Computed values

r²SCAN gives Ni$_5$Ge [C2/m] (remark: without LO-TO splitting) a top optical phonon of 292 cm-1. PET-OMat-S (machine-learned potential) predicts that Al$_4$BAs$_3$Sb$_2$ [R3m] (under 0.5 GPa pressure) (remark: without LO-TO splitting) has a top optical phonon of 597 cm-1. r²SCAN gives LaY$_3$Sb$_2$Se$_2$ [Pm] (ε$_{biax}$ = -0.5% in the (100) plane) (remark: without LO-TO splitting) a top optical phonon of 186 cm-1. GGA-PBEsol gives Ta2VC2Si [I4mm] (remark: without LO-TO splitting) a top optical phonon of 756 cm-1. GGA-PBEsol gives AuBiOSe [Cmme] (same cell size and shape as AuBiOS) (remark: without LO-TO splitting) a top optical phonon of 409 cm-1. GGA-PBEsol gives Ge2Se3S [Fmm2] (remark: without LO-TO splitting) a top optical phonon of 339 cm-1. EAM (force field) gives Pd$_4$Au [C2/m] (remark: without LO-TO splitting) a top optical phonon of 202 cm-1. PET-OMat-S+D3(BJ) (machine-learned potential) gives BaAg$_2$SnS$_2$Se$_2$ [C2] (ε$_{biax}$ = +2% in the (001) plane) (remark: without LO-TO splitting) a top optical phonon of 327 cm-1.